Calculated properties

harmonic transition-state theory on RPBE//rev-vdW-DF2 predicts that the reaction MoH2Cp2* → MoH2(cyclo[CCHCHCHCH])(Cp)* + H* on Si-terminated tetragonal MoSi2(112) precovered with 3.0 (Cp) per nm² (1.65 nm² surface supercell) (remark: the search may have missed a lower arrangement of the layer; may be too fast, as any rise to the separated fragments isn't counted; the reactant is unbound in this method, so this means little) has a lg(k_fwd/s⁻¹) at 200 °C of -3.8, a lg(k_fwd/s⁻¹) at 300 °C of -1.0 and a lg(k_fwd/s⁻¹) at 400 °C of 1.0.

harmonic transition-state theory on optB88-vdW//rev-vdW-DF2 predicts that CH2CH(a) → C2H2(a) + H(a) on CoSi2(110)-Co/Si (remark: the same calculation in rev-vdW-DF2 missed its lab check on barriers) has a lg(k_fwd/s⁻¹) at 200 °C of 5.3, a lg(k_fwd/s⁻¹) at 300 °C of 6.6, a lg(k_fwd/s⁻¹) at 400 °C of 7.5 and a log10 of the reverse rate constant in s⁻¹ at 300 °C, per site at unit coverages of 7.6.

harmonic transition-state theory on RPBE//rev-vdW-DF2 gives the decomposition of surface-bound CH3NCH to surface-bound CH2NCH and hydrogen adatom on Pt(111) a lg(k_fwd/s⁻¹) at 200 °C of 2.1, a lg(k_fwd/s⁻¹) at 300 °C of 3.9, a lg(k_fwd/s⁻¹) at 400 °C of 5.1 and a log10 of the reverse rate constant in s⁻¹ at 300 °C, per site at unit coverages of 6.8.

harmonic transition-state theory on rev-vdW-DF2 predicts that the surface reaction Al(CH3CH(CH2)CH3)2(CH2CHCH2)* → Al(CH3CH(CH2)CH3)2* + CH2CHCH2* on Ni2Al3(10-11) with Al termination (remark: this method missed its lab check on barriers) has a lg(k_fwd/s⁻¹) at 200 °C of 12.2, a lg(k_fwd/s⁻¹) at 300 °C of 12.3, a lg(k_fwd/s⁻¹) at 400 °C of 12.4, a log10 of the reverse rate constant in s⁻¹ at 300 °C, per site at unit coverages of 7.3 and a log₁₀ of the surface reaction probability per collision from the gas phase at 300 °C of 0.0.

harmonic transition-state theory on r2SCAN+rVV10//rev-vdW-DF2 gives the elementary step N2H4* → NH2NH* + H* on CO-covered Ru(0001) with 9.8 preadsorbed CO per nm² (1.02 nm² surface supercell) (remark: the same calculation in rev-vdW-DF2 missed its lab check on clean surfaces' barriers) a lg(k_fwd/s⁻¹) at 200 °C of 2.0, a lg(k_fwd/s⁻¹) at 300 °C of 4.0, a lg(k_fwd/s⁻¹) at 400 °C of 5.4 and a log10 of the reverse rate constant in s⁻¹ at 300 °C, per site at unit coverages of -1.4.

harmonic transition-state theory on r2SCAN+rVV10//rev-vdW-DF2 predicts that the elementary step Ir(CH2CHCH2)3* → Ir(CH2CHCH2)2(CH2CCH2)* + H* on CH3C-covered Ir(111) with 5.0 preadsorbed CH3C per nm² (1.61 nm² surface supercell) (remark: the same calculation in rev-vdW-DF2 missed its lab check on clean surfaces' barriers; the barrier may be too low, as DFT didn't follow the whole path) has a lg(k_fwd/s⁻¹) at 200 °C of 10.5, a lg(k_fwd/s⁻¹) at 300 °C of 11.0, a lg(k_fwd/s⁻¹) at 400 °C of 11.4 and a log10 of the reverse rate constant in s⁻¹ at 300 °C, per site at unit coverages of -7.7.

harmonic transition-state theory on RPBE//rev-vdW-DF2 predicts that Cl transfer from adsorbed SiClN(CH3)2 to the Ni/Si-terminated NiSi(010) surface (unit cell with b < a < c) to give SiN(CH3)2* and Cl* has a lg(k_fwd/s⁻¹) at 200 °C of 4.7, a lg(k_fwd/s⁻¹) at 300 °C of 6.2, a lg(k_fwd/s⁻¹) at 400 °C of 7.2 and a log10 of the reverse rate constant in s⁻¹ at 300 °C, per site at unit coverages of 7.4.

harmonic transition-state theory on rev-vdW-DF2 gives the formation of Rh(CH2CHCH2)2* and CH2CHCH2* from Rh(CH2CHCH2)3* on rhodium (211) precovered with CO at an areal density of 7.3 × 10¹⁴ cm⁻² (1.78 nm² surface supercell) (remark: this method missed its lab check on clean surfaces' barriers; an adsorbed state may be short-lived; may be too fast, as any rise to the separated fragments isn't counted) a lg(k_fwd/s⁻¹) at 200 °C of 12.5, a lg(k_fwd/s⁻¹) at 300 °C of 12.5 and a lg(k_fwd/s⁻¹) at 400 °C of 12.5.

harmonic transition-state theory on optB88-vdW//rev-vdW-DF2 gives Si3H8(ad) → SiH3SiHSiH3(ad) + H(ad) on Co/Si-terminated CoSi(100) precovered with PF3 at 4.3 × 10¹⁴ cm⁻² (1.17 nm² surface supercell) (remark: the same calculation in rev-vdW-DF2 missed its lab check on clean surfaces' barriers; further bonds break past the saddle) a lg(k_fwd/s⁻¹) at 200 °C of -3.1, a lg(k_fwd/s⁻¹) at 300 °C of -0.5, a lg(k_fwd/s⁻¹) at 400 °C of 1.3 and a common logarithm of the reaction probability per surface collision from the gas phase at 300 °C, layer blocking not included of -7.7.

harmonic transition-state theory on RPBE//rev-vdW-DF2 predicts that the reaction Cu(hfac)(cod)* → Cu(CF3C(O)CC(CF3)O)(cod)* + H* on Al-terminated θ-CuAl2(001) precovered with 15.9 Al per nm² (1.83 nm² cell, cod: 1,5-cyclooctadiene, hfac: hexafluoroacetylacetonate) (remark: the surface itself rearranges; may be too fast, as any rise to the separated fragments isn't counted) has a lg(k_fwd/s⁻¹) at 200 °C of -13.7, a lg(k_fwd/s⁻¹) at 300 °C of -9.0, a lg(k_fwd/s⁻¹) at 400 °C of -5.7 and a log₁₀ of the surface reaction probability per collision from the gas phase at 300 °C of -20.6.

harmonic transition-state theory on rev-vdW-DF2 gives the reaction Al(iPr-amd)* → Al* + iPr-amd* on Al/Cu-terminated η2-CuAl(001) (axes b < c < a) (iPr-amd: N,N'-diisopropylacetamidinate) (remark: this method missed its lab check on barriers) a lg(k_fwd/s⁻¹) at 200 °C of 5.9, a lg(k_fwd/s⁻¹) at 300 °C of 7.0, a lg(k_fwd/s⁻¹) at 400 °C of 7.9 and a log10 of the reverse rate constant in s⁻¹ at 300 °C, per site at unit coverages of 3.5.

harmonic transition-state theory on r2SCAN+rVV10//rev-vdW-DF2 gives the reaction Ru(C6H6)(chd)* → Ru(C6H6)* + chd* on Al-terminated RuAl(100) precovered with 16.1 H per nm² (1.61 nm² cell, chd: 1,3-cyclohexadiene) (remark: the same calculation in rev-vdW-DF2 missed its lab check on clean surfaces' barriers; only an estimate, as no saddle converged; may be too fast, as any rise to the separated fragments isn't counted) a lg(k_fwd/s⁻¹) at 200 °C of -24.2, a lg(k_fwd/s⁻¹) at 300 °C of -17.8, a lg(k_fwd/s⁻¹) at 400 °C of -13.3 and a common logarithm of the reaction probability per surface collision from the gas phase at 300 °C, layer blocking not included of -19.2.

harmonic transition-state theory on r2SCAN+rVV10//rev-vdW-DF2 gives adsorbed Hf(CH3) reacting with adsorbed H to give adsorbed Hf and adsorbed CH4 on Si-terminated HfSi(210) (axes b < c < a) (remark: the same calculation in rev-vdW-DF2 missed its lab check on barriers; the saddle is only one stage's, and another may be higher; a lower minimum lies just before the saddle; DFT didn't follow the whole path) a lg(kf/s⁻¹) at 200 °C, site-normalised, unit coverages of 4.6, a lg(kf/s⁻¹) at 300 °C, site-normalised, unit coverages of 6.3 and a lg(kf/s⁻¹) at 400 °C, site-normalised, unit coverages of 7.4.

harmonic transition-state theory on RPBE//rev-vdW-DF2 gives the reaction H2* → 2 H* on Ru/Si-terminated CsCl-type RuSi(110) precovered with 6.2 P per nm² (0.97 nm² cell) a lg(k_fwd/s⁻¹) at 200 °C of 2.1, a lg(k_fwd/s⁻¹) at 300 °C of 3.6, a lg(k_fwd/s⁻¹) at 400 °C of 4.7, a log10 of the reverse rate constant in s⁻¹ at 300 °C, per site at unit coverages of 7.2 and a log₁₀ of the surface reaction probability per collision from the gas phase at 300 °C of -9.1.

harmonic transition-state theory on optB88-vdW//rev-vdW-DF2 predicts that the reaction Al(CH3)Cl* → Al(CH3)* + Cl* on Al-terminated D023-ZrAl3(110) (remark: the same calculation in rev-vdW-DF2 missed its lab check on barriers) has a lg(k_fwd/s⁻¹) at 200 °C of 11.5, a lg(k_fwd/s⁻¹) at 300 °C of 11.7, a lg(k_fwd/s⁻¹) at 400 °C of 11.9 and a log10 of the reverse rate constant in s⁻¹ at 300 °C, per site at unit coverages of 11.4.

harmonic transition-state theory on rev-vdW-DF2 predicts that the dissociation of adsorbed SiFCH3 into adsorbed SiCH3 and adsorbed F on the Si-terminated (021) surface of ZrSi2 (c < a < b setting) (remark: this method missed its lab check on barriers; the barrier may be too low, as DFT didn't follow the whole path) has a lg(k_fwd/s⁻¹) at 200 °C of 7.6, a lg(k_fwd/s⁻¹) at 300 °C of 8.5, a lg(k_fwd/s⁻¹) at 400 °C of 9.1 and a log10 of the reverse rate constant in s⁻¹ at 300 °C, per site at unit coverages of 5.7.